1. Cs₄TlPb₂BiO₆ [P2₁, #4]: HSE06 hybrid DFT formation energy from the elements -1.15 eV atom⁻¹